{"formula": "CuHg2AlS4", "sg": "I-4", "xc": "r²SCAN", "ΔEf [eV atom⁻¹]": -0.6}
{"formula": "MnCoAl5", "sg": "Cmcm", "xc": "r²SCAN", "ΔEf [eV atom⁻¹]": -0.3}
{"formula": "FeNbTe3", "sg": "P2_1/m", "xc": "r²SCAN+rVV10", "ΔEf [eV atom⁻¹]": -0.4}
{"formula": "Hg2BeTe3", "sg": "Cmc2_1", "xc": "r²SCAN+rVV10", "ΔEf [eV atom⁻¹]": -0.2}